Computed values

compound, symmetry, theory, magnetization [T], Fermi-level spin polarization [%]
NiCuKSe₃, P2₁/m, r²SCAN, 0.020, 68